First-principles data

BaSr2CaTe4 (Cmmm); PBEsol+D3(BJ)-ATM; E_f: -1.75 eV/atom